Computed values

orthorhombic ordered ZrSe0.5S1.5 (Imm2), Ag interstitial defect (Ag_i)
functional: r2SCAN+rVV10
remark: may include the filling of a band
interstitial silver binding energy: 0.12 eV

orthorhombic Mg10Cd4SnTe16 (Imm2), Ag interstitial defect (Ag_i)
functional: r2SCAN+rVV10
remark: may include the filling of a band
interstitial silver binding energy: -0.02 eV

rhombohedral LuMo(PO4)3 (R3c), Ag interstitial defect (Ag_i)
functional: r2SCAN meta-GGA
interstitial silver binding energy: -0.09 eV
volume change on inserting one Ag atom: -12.9 Å³
difference in total cell magnetic moment (with minus without one interstitial Ag atom): 1 μB

tetragonal ordered In2Se1.5S1.5 (I41md), Ag interstitial defect (Ag_i)
functional: r2SCAN+rVV10
remark: may include the filling of a band
interstitial silver binding energy: 0.06 eV

monoclinic Mg2SnSe4 (P2/m), Ag interstitial defect (Ag_i)
functional: r2SCAN+rVV10
remark: in a cell of 49 atoms, may include the filling of a band
interstitial silver binding energy: 0.08 eV

orthorhombic Na3VSe4 (P212121), Ag interstitial defect (Ag_i)
functional: r2SCAN+rVV10
interstitial silver binding energy: -0.04 eV
volume change on inserting one Ag atom: 20.8 Å³
difference in total cell magnetic moment (with minus without one interstitial Ag atom): 1 μB

Mg2GeTe4 (Pnma), interstitial Ag
functional: r2SCAN+rVV10
remark: may include the filling of a band
interstitial silver binding energy: -0.70 eV

Lu3InCr6O24 (C2), interstitial Ag
functional: r2SCAN meta-GGA
remark: may include the filling of a band
interstitial silver binding energy: 0.15 eV

orthorhombic GaSnF7 (Imma), Ag interstitial defect (Ag_i)
functional: r2SCAN meta-GGA
remark: may include the filling of a band
interstitial silver binding energy: -1.62 eV

rhombohedral Hg2In8SnSe3S13 (R3m), Ag interstitial defect (Ag_i)
functional: r2SCAN+rVV10
remark: may include the filling of a band
interstitial silver binding energy: 0.10 eV

tetragonal HgScInSnS6 (I41md), Ag interstitial defect (Ag_i)
functional: r2SCAN+rVV10
remark: may include the filling of a band
interstitial silver binding energy: 0.10 eV

orthorhombic GaTiF7 (Imma), Ag interstitial defect (Ag_i)
functional: r2SCAN meta-GGA
remark: may include the filling of a band
interstitial silver binding energy: -0.75 eV

Li2PbCd13Se16 (I-42m), interstitial Ag
functional: r2SCAN+rVV10
remark: may include the filling of a band
interstitial silver binding energy: -0.21 eV

monoclinic Cd30SnSe22S10 (Cm), Ag interstitial defect (Ag_i)
functional: r2SCAN+rVV10
remark: may include the filling of a band
interstitial silver binding energy: 0.11 eV

rhombohedral Li3Cd20SbSe24 (R3), Ag interstitial defect (Ag_i)
functional: r2SCAN+rVV10
interstitial silver binding energy: -0.01 eV
volume change on inserting one Ag atom: 9.6 Å³
difference in total cell magnetic moment (with minus without one interstitial Ag atom): 1 μB

rhombohedral Li2PbCd21Se24 (R3), Ag interstitial defect (Ag_i)
functional: r2SCAN+rVV10
interstitial silver binding energy: -0.04 eV
volume change on inserting one Ag atom: 12.0 Å³
difference in total cell magnetic moment (with minus without one interstitial Ag atom): 1 μB

rhombohedral GeSb(PO4)3 (R-3), Ag interstitial defect (Ag_i)
functional: r2SCAN meta-GGA
remark: may include the filling of a band
interstitial silver binding energy: -1.84 eV

Mg6TiSe8 (Fm-3m), interstitial Ag
functional: r2SCAN+rVV10
remark: may include the filling of a band
interstitial silver binding energy: -0.48 eV